DFT results

Compound  Space group  Case  Method  Remark  Result
4H-SiC  P63mc  Al on C's site, 4H polytype, hexagonal (h) C site, charge -1, no free-carrier scattering, 1e20 defects/cm³  HSE06 (partly with r²SCAN force constants) + T-matrix and Boltzmann transport  the same calculation in r2SCAN missed its lab check on dopants that give free carriers; the defect's scattering is probably a little low; from a small supercell, whose images affect the defect strongly  mean phonon-defect scattering rate (2 THz) 0.33 ns⁻¹; mean phonon-defect scattering rate (3 THz) 1.9 ns⁻¹; mean phonon-defect scattering rate (4 THz) 8.6 ns⁻¹; mean phonon-defect scattering rate (6 THz) 310 ns⁻¹; mean phonon-defect scattering rate (8 THz) 180 ns⁻¹; mean phonon-defect scattering rate (12 THz) 130 ns⁻¹
α-alumina  -  vacant O lattice site, neutral charge state, defect density 1×10²⁰ cm⁻³  PBEsol (partly with r²SCAN force constants) + T-matrix and Boltzmann transport  the same calculation in r2SCAN missed its lab check; a lower structure may have been missed; this charge state may not be the stable one  mean phonon-defect scattering rate (2 THz) 0.30 ns⁻¹; mean phonon-defect scattering rate (3 THz) 1.5 ns⁻¹; mean phonon-defect scattering rate (4 THz) 6.0 ns⁻¹; mean phonon-defect scattering rate (6 THz) 80 ns⁻¹; mean phonon-defect scattering rate (8 THz) 76 ns⁻¹; mean phonon-defect scattering rate (12 THz) 68 ns⁻¹
beta-gallium oxide  C2/m, no. 12  Sn atom occupying a Ga lattice site, octahedral Ga site, +1 charge state, free-carrier scattering neglected, defect concentration 1×10²⁰ cm⁻³  HSE06 (partly with r²SCAN force constants) + T-matrix and Boltzmann transport  the same calculation in r2SCAN missed its lab check on dopants that give free carriers; the defect's scattering is probably a little low; the longest shear waves are probably too slow  mean phonon-defect scattering rate (1 THz) 0.082 ns⁻¹
zinc-blende BP  F-43m  In on B's site, neutral, 1e20 defects/cm³  PBEsol (partly with r²SCAN force constants) + T-matrix and Boltzmann transport  the same calculation in r2SCAN missed its lab check; from a small supercell, whose images affect the defect strongly  mean phonon-defect scattering rate (1.5 THz) 0.74 ns⁻¹; mean phonon-defect scattering rate (2 THz) 3.8 ns⁻¹; mean phonon-defect scattering rate (3 THz) 390 ns⁻¹; mean phonon-defect scattering rate (4 THz) 100 ns⁻¹; mean phonon-defect scattering rate (6 THz) 67 ns⁻¹; mean phonon-defect scattering rate (8 THz) 110 ns⁻¹
rhombohedral indium gallium zinc oxide (ZnInGaO4)  R3m, no. 160  Ca atom occupying an In lattice site, ordered approximant, net defect charge -1 e, 1×10²⁶ defects/m³, e-ph scattering omitted  r²SCAN + T-matrix and Boltzmann transport  this method missed its lab check on dopants that give free carriers; the defect's scattering is probably a little low; the real, disordered material conducts heat much less well  mean phonon-defect scattering rate (0.5 THz) 0.011 ns⁻¹; mean phonon-defect scattering rate (1 THz) 0.16 ns⁻¹; mean phonon-defect scattering rate (1.5 THz) 0.74 ns⁻¹; mean phonon-defect scattering rate (2 THz) 2.0 ns⁻¹; mean phonon-defect scattering rate (3 THz) 32 ns⁻¹; mean phonon-defect scattering rate (4 THz) 22 ns⁻¹
β-silicon nitride  -  Mn atom occupying a Si lattice site, 1 × 10^20 defects per cm^3, each with charge -2 and 5 unpaired electrons, no phonon scattering by free carriers  HSE06 (partly with r²SCAN force constants) + T-matrix and Boltzmann transport  the same calculation in r2SCAN missed its lab check on dopants that give free carriers; the defect's scattering is probably a little low; leaves out scattering by the defect's spin or reorientation; this method makes the pure crystal's conductivity far too high  mean phonon-defect scattering rate (2 THz) 1.8 ns⁻¹; mean phonon-defect scattering rate (3 THz) 35 ns⁻¹; mean phonon-defect scattering rate (4 THz) 170 ns⁻¹; mean phonon-defect scattering rate (6 THz) 200 ns⁻¹; mean phonon-defect scattering rate (8 THz) 190 ns⁻¹; mean phonon-defect scattering rate (12 THz) 150 ns⁻¹
diamond-cubic Ge  Fd-3m  Sb on Ge's site, charge +1, no free-carrier scattering, 1e20 defects/cm³  HSE06 (partly with r²SCAN force constants) + T-matrix and Boltzmann transport  the same calculation in r2SCAN missed its lab check on dopants that give free carriers  mean phonon-defect scattering rate (0.5 THz) 0.0060 ns⁻¹; mean phonon-defect scattering rate (1 THz) 0.13 ns⁻¹; mean phonon-defect scattering rate (1.5 THz) 1.3 ns⁻¹; mean phonon-defect scattering rate (2 THz) 19 ns⁻¹; mean phonon-defect scattering rate (3 THz) 14 ns⁻¹; mean phonon-defect scattering rate (4 THz) 5.2 ns⁻¹
magnesium oxide (MgO)  -  F at an interstitial site, defects of charge -1 at 1 × 10²⁰ cm⁻³, no scattering by free electrons or holes  HSE06 (partly with r²SCAN force constants) + T-matrix and Boltzmann transport  the same calculation in r2SCAN missed its lab check on dopants that give free carriers; the defect's scattering is probably a little low  mean phonon-defect scattering rate (2 THz) 1100 ns⁻¹; mean phonon-defect scattering rate (3 THz) 500 ns⁻¹; mean phonon-defect scattering rate (4 THz) 550 ns⁻¹; mean phonon-defect scattering rate (6 THz) 290 ns⁻¹; mean phonon-defect scattering rate (8 THz) 160 ns⁻¹; mean phonon-defect scattering rate (12 THz) 210 ns⁻¹
monoclinic hafnium oxide  P2_1/c, no. 14  C atom occupying a Hf lattice site, zero net charge, vacancy-interstitial-type complex with carbon off-center, concentration 1x10^20 cm^-3  HSE06 (partly with r²SCAN force constants) + T-matrix and Boltzmann transport  the same calculation in r2SCAN missed its lab check; the host's anharmonic force constants fit less well than usual  mean phonon-defect scattering rate (1.5 THz) 13 ns⁻¹; mean phonon-defect scattering rate (2 THz) 42 ns⁻¹; mean phonon-defect scattering rate (3 THz) 110 ns⁻¹; mean phonon-defect scattering rate (4 THz) 110 ns⁻¹; mean phonon-defect scattering rate (6 THz) 140 ns⁻¹; mean phonon-defect scattering rate (8 THz) 140 ns⁻¹
cubic boron arsenide  F-43m, no. 216  Zn atom occupying a B lattice site, defects of charge -1 at 1 × 10²⁰ cm⁻³, no scattering by free electrons or holes  r²SCAN + T-matrix and Boltzmann transport  this method missed its lab check on dopants that give free carriers  mean phonon-defect scattering rate (1.5 THz) 0.31 ns⁻¹; mean phonon-defect scattering rate (2 THz) 1.3 ns⁻¹; mean phonon-defect scattering rate (3 THz) 34 ns⁻¹; mean phonon-defect scattering rate (4 THz) 110 ns⁻¹; mean phonon-defect scattering rate (6 THz) 60 ns⁻¹; mean phonon-defect scattering rate (8 THz) 36 ns⁻¹
aluminum nitride (AlN)  -  Fe atom occupying an Al lattice site, 1 × 10^20 defects per cm^3, each with charge +1 and 4 unpaired electrons, no phonon scattering by free carriers  PBEsol (partly with r²SCAN force constants) + T-matrix and Boltzmann transport  the same calculation in r2SCAN missed its lab check on dopants that give free carriers; the defect's scattering is probably a little low; leaves out scattering by the defect's spin or reorientation; the force constants are rough; sensitive to a small gap between the defect's levels  mean phonon-defect scattering rate (2 THz) 2.4 ns⁻¹; mean phonon-defect scattering rate (3 THz) 15 ns⁻¹; mean phonon-defect scattering rate (4 THz) 73 ns⁻¹; mean phonon-defect scattering rate (6 THz) 200 ns⁻¹; mean phonon-defect scattering rate (8 THz) 100 ns⁻¹; mean phonon-defect scattering rate (12 THz) 130 ns⁻¹
bixbyite indium oxide  Ia-3, no. 206  H atom occupying an O lattice site, defects of charge +1 at 1 × 10²⁰ cm⁻³, no scattering by free electrons or holes  r²SCAN + T-matrix and Boltzmann transport  this method missed its lab check on dopants that give free carriers; the defect's scattering is probably a little low; rough, as an atom is too loosely held to be harmonic  mean phonon-defect scattering rate (0.5 THz) 0.11 ns⁻¹; mean phonon-defect scattering rate (1 THz) 2.3 ns⁻¹; mean phonon-defect scattering rate (1.5 THz) 22 ns⁻¹; mean phonon-defect scattering rate (2 THz) 89 ns⁻¹; mean phonon-defect scattering rate (3 THz) 52 ns⁻¹; mean phonon-defect scattering rate (4 THz) 49 ns⁻¹
indium arsenide (InAs)  -  F atom occupying an As lattice site, defect charge +2, F in a relaxed off-site position, scattering by free carriers excluded, 1e20 defects per cm³  r²SCAN + T-matrix and Boltzmann transport  this method missed its lab check on dopants that give free carriers; the defect's scattering is probably a little low; the host's gap nearly or wholly closes in this functional; rough, as a distortion around the defect is nearly unstable  mean phonon-defect scattering rate (0.5 THz) 1.2 ns⁻¹; mean phonon-defect scattering rate (1 THz) 62 ns⁻¹; mean phonon-defect scattering rate (1.5 THz) 71 ns⁻¹; mean phonon-defect scattering rate (2 THz) 78 ns⁻¹
cubic carbon (C)  Fd-3m, no. 227  Nb on a lattice site, defect charge +1, Nb in a relaxed off-site position, scattering by free carriers excluded, 1e20 defects per cm³  PBEsol (partly with r²SCAN force constants) + T-matrix and Boltzmann transport  the same calculation in r2SCAN missed its lab check on dopants that give free carriers; from a small supercell, whose images affect the defect strongly  mean phonon-defect scattering rate (4 THz) 4.4 ns⁻¹; mean phonon-defect scattering rate (6 THz) 100 ns⁻¹; mean phonon-defect scattering rate (8 THz) 660 ns⁻¹; mean phonon-defect scattering rate (12 THz) 96 ns⁻¹; mean phonon-defect scattering rate (16 THz) 160 ns⁻¹; mean phonon-defect scattering rate (24 THz) 160 ns⁻¹
zincblende GeSi  F-43m, no. 216  Zn at an interstitial site, ordered cell, neutral defect density 1e20 cm⁻³  HSE06 (partly with r²SCAN force constants) + T-matrix and Boltzmann transport  the same calculation in r2SCAN missed its lab check; from a small supercell, whose images affect the defect strongly; the real, disordered material conducts heat much less well  mean phonon-defect scattering rate (0.5 THz) 0.018 ns⁻¹; mean phonon-defect scattering rate (1 THz) 0.38 ns⁻¹; mean phonon-defect scattering rate (1.5 THz) 3.6 ns⁻¹; mean phonon-defect scattering rate (2 THz) 55 ns⁻¹; mean phonon-defect scattering rate (3 THz) 75 ns⁻¹; mean phonon-defect scattering rate (4 THz) 59 ns⁻¹
zinc-blende InP  F-43m  C on In's site, charge +1, no free-carrier scattering, 1e20 defects/cm³  r²SCAN + T-matrix and Boltzmann transport  this method missed its lab check on dopants that give free carriers; the defect's scattering is probably a little low  mean phonon-defect scattering rate (0.5 THz) 0.067 ns⁻¹; mean phonon-defect scattering rate (1 THz) 1.7 ns⁻¹; mean phonon-defect scattering rate (1.5 THz) 18 ns⁻¹; mean phonon-defect scattering rate (2 THz) 52 ns⁻¹; mean phonon-defect scattering rate (3 THz) 100 ns⁻¹
gallium nitride (GaN)  -  vacant N lattice site, defects of charge +3 at 1 × 10²⁰ cm⁻³, no scattering by free electrons or holes  HSE06 (partly with r²SCAN force constants) + T-matrix and Boltzmann transport  the same calculation in r2SCAN missed its lab check on dopants that give free carriers; the defect's scattering is probably a little low; a lower structure may have been missed; this charge state may not be the stable one  mean phonon-defect scattering rate (1 THz) 0.25 ns⁻¹; mean phonon-defect scattering rate (1.5 THz) 1.3 ns⁻¹; mean phonon-defect scattering rate (2 THz) 4.7 ns⁻¹; mean phonon-defect scattering rate (3 THz) 51 ns⁻¹; mean phonon-defect scattering rate (4 THz) 130 ns⁻¹; mean phonon-defect scattering rate (6 THz) 85 ns⁻¹
aluminum arsenide (AlAs)  -  Ga atom occupying an Al lattice site, neutral charge state, defect density 1×10²⁰ cm⁻³  HSE06 (partly with r²SCAN force constants) + T-matrix and Boltzmann transport  the same calculation in r2SCAN missed its lab check  mean phonon-defect scattering rate (0.5 THz) 0.0054 ns⁻¹; mean phonon-defect scattering rate (1 THz) 0.11 ns⁻¹; mean phonon-defect scattering rate (1.5 THz) 0.85 ns⁻¹; mean phonon-defect scattering rate (2 THz) 6.5 ns⁻¹; mean phonon-defect scattering rate (3 THz) 31 ns⁻¹; mean phonon-defect scattering rate (4 THz) 16 ns⁻¹